Within transition-state theory with Eckart tunneling on PW6B95-D3(BJ)//ωB97X-D3(BJ), W(CH3)6 + HBr → W(CH3)5Br + CH4 (gas-phase protonolysis) (remark: the same calculation in ωB97M-V missed its lab check on rates) is found to have a log10 of the high-pressure-limit rate constant (cm³ molecule⁻¹ s⁻¹) at 100 °C of -18.6, a log10 of the high-pressure-limit rate constant (cm³ molecule⁻¹ s⁻¹) at 200 °C of -17.7, a log10 of the high-pressure-limit rate constant (cm³ molecule⁻¹ s⁻¹) at 300 °C of -17.0 and a log10 of the high-pressure-limit rate constant (cm³ molecule⁻¹ s⁻¹) at 400 °C of -16.6. Within PW6B95-D3(BJ)//ωB97X-D3(BJ), NbCl5 + CH3SH → Nb(CH3S)Cl4 + HCl (gas-phase protonolysis) (remark: the same calculation in ωB97M-V missed its lab check on activation energies) is found to have an activation enthalpy at 298 K relative to the separated reactants on the singlet surface of 9.4 kJ/mol. The band of the O-H stretch of hydrogen-bonded OH bonded to Hf (one mode per cell) at the reacting site after the step O-H* + O-Hf(OH)3* → (O)2Hf(OH)2* + H2O (earlier: HfCl4 binds at O-H and loses Cl as HCl, then H2O replaces the grafted group's Cl with OH, releasing HCl (three times)) on hydroxylated α-Al2O3(0001) surface with 15.3 bridging OH groups per nm² (1.4 nm² cell) was studied in r2SCAN+rVV10 (remark: the product may have lower forms), where its average length of the bonds undergoing the stretching vibration equals 0.966 Å, its bond-parallel Cartesian force constant k∥ between the two bonded atoms equals 47.7 eV/Å² and its H-bond contact distance between H and O equals 2.16 Å. Within transition-state theory on r2SCAN+rVV10, the etch step (*Ge)GeF3 + Br(g) → *Ge• + GeBrF3(g) (Br• breaking the last Ge-Ge back bond; once the site has reacted with 2 F2) on Ge(110), with one F on each top Ge atom (1.36 nm² cell) (remark: this method missed its lab check on barriers; semilocal DFT tends to lower or remove radicals' barriers) is found to have a log10 of the first-order rate constant in s⁻¹ for reaction of the adsorbed reactant at 25 °C of 7.8 and a log10 of the first-order rate constant in s⁻¹ for reaction of the adsorbed reactant at 250 °C of 9.7. Mn incorporated on the Ga sublattice next to O incorporated on the N sublattice in wurtzite GaN [P63mc] (charge +1, spin 2, about Cs symmetry, nucleus: O with 3 Ga at 1.99 to 2.00 Å and 1 Mn at 2.15 Å, part of the defect, 2.15 Å from the atom with the most spin) was studied in HSE06 hybrid DFT, where its ¹⁷O Fermi contact term equals -12.1 MHz, its ¹⁷O dipolar hyperfine coupling T (A∥ = a_iso + 2T) equals -1.84 MHz, its CQ(¹⁷O) equals 2.36 MHz, its asymmetry parameter η equals 0.07, its spin density integrated over the atom's Voronoi cell equals 0.072 electrons and its net s-electron spin within the atom's projector augmented-wave sphere equals 0.005 electrons. AlI3(ads) → AlI2(ads) + I(ads) on Al3Ti(110) (Al termination, Al precoverage 17.1 nm⁻²) (1.4 nm² cell) was studied in harmonic transition-state theory on RPBE//rev-vdW-DF2 (remark: the surface itself rearranges; may be too fast, as any rise to the separated fragments isn't counted), where its log10 of the forward rate coefficient in s⁻¹ at 200 °C equals 12.5, its log10 of the forward rate coefficient in s⁻¹ at 300 °C equals 12.5 and its log10 of the forward rate coefficient in s⁻¹ at 400 °C equals 12.5. Mo(CO)6 on silicon-terminated tetragonal MoSi2(112) with a pre-existing N(CH3)2 coverage of 3.6 per nm² (1.65 nm² cell) was studied in rev-vdW-DF2, where its r_max(Mo–C), adsorbate-internal bonds equals 2.06 Å and its internal C-O bond length of the adsorbate equals 1.15 Å. Within HSE06 ΔSCF on r2SCAN+rVV10 geometries, a Si atom (in Cl3Si; bonded to 3 Cl, and to O of the surface) of reacted SiCl4 (split into Cl3Si (on O) and Cl (on La)) on hydroxylated hexagonal La2O3(0001) (10.0 OH/nm²) (coverage 0.83 per nm²) (remark: not checked against measurements; one of several forms of this termination; the surface is metastable, as it has a lower form; other products may be lower; a little less sure, as it converged slowly) is found to have a Si 2p3/2 core-level shift with respect to Si bound to 4 Cl atoms in gaseous SiCl4 of -3.50 eV. Ar in an interstitial position in trigonal YOF (in the growth that favours it most, with chemical potentials relative to the elements of 0 eV for Ar) was studied in r2SCAN with HSE06 band edges (remark: a lower state may be missing; not checked against measurements), where its energy of formation for net charge 0 with the electron chemical potential at the VBM equals 4.66 eV, its energy of formation for net charge -2 with the electron chemical potential at the VBM equals 17.46 eV and its defect formation energy with EF halfway between the VBM and CBM equals 4.66 eV. Within rev-vdW-DF2 with HSE06 band edges, Sc incorporated on the Nb sublattice in trigonal NbLiO3 (with the pure elements as reservoirs) (remark: not checked against measurements) is found to have a defect formation energy with EF halfway between the VBM and CBM of 0.72 eV and a lowest-formation-energy charge state at midgap of -2 e. the gas-phase dissociative ionization e⁻ + CoCp(vtms) → Co(vtms) + Cp⁺ + 2 e⁻ (vtms: vinyltrimethylsilane) was studied in ωB97M-V//ωB97X-D3(BJ) (remark: not checked against measurements; a ground state's spin is unsure; spin-contaminated), where its minimum energy thermochemically required for the reaction at 0 K equals 12.38 eV. Within r2SCAN meta-GGA, the (111) BeCu surface [Pm-3m] (15.4 Å slab, relaxed in the 1×1 cell, cut between atomic planes 0.77 Å apart, with Cu outermost on one side and Be on the other, on the side cut with Cu outermost, for the Be atom 0.66 Å below the outermost atom) is found to have a vertical shift from the bulk lattice site (positive towards the vacuum) of -0.08 Å, a lateral displacement relative to the bulk-terminated position of 0.00 Å, a net Bader charge of 1.39 e and a minimum Be-Cu distance of 2.26 Å. The ligand transfer F* + SiCl3(CH3) → Cl* + SiFCl2(CH3), which hands Cl to a top Al atom (originally bonded to 5 F) on five-coordinate site of α-AlF3(01-12) (1.92 nm² cell) was studied in r2SCAN+rVV10 (remark: not checked against measurements; the ligand ends on another atom), where its reaction energy from the strongest-bound state located to the separated products equals 1.39 eV. Within LAK on r2SCAN geometries, a Zn atom (bonded to 5 O at 1.99 to 2.14 Å) in amorphous In-Ga-Zn-O (In:Ga:Zn = 1:2:1) (defect-free, quenched sample 5) (remark: such values missed their lab check; a learned potential made the glass) is found to have a nuclear quadrupole coupling constant C_Q of ⁶⁷Zn of 19.2 MHz. Within r2SCAN meta-GGA, polar orthorhombic (Pca21) ZrO2 with Se on 3.12% of the anion sites (stress-free, Zr32O62Se2 cell, uniform polarization reversal through the tetragonal structure) (remark: not checked against measurements; the tetragonal structure is no minimum here, so the path may pass by others) is found to have an energy offset of the reversed-polarization state from the starting state, without dopant migration of 0.0 meV per formula unit and a Ps along c (ΔP/2) of 60.3 μC/cm². The band of the rock of CH3 bonded to N (mixed with the antisymmetric N-C stretch of CH3 bonded to N; the 2nd highest in wavenumber of 3 such; 4 modes per cell) at the reacting site after the step Si-H* + Hf(NMe2)4 → Si-Hf(NMe2)3* + HNMe2 on 4H-SiC(0001), with one H on each top Si atom (1.0 nm² cell) was studied in GGA-PBEsol (remark: the product may have lower forms), where its harmonic band position averaged over modes with intensities as weights equals 1107 cm⁻¹.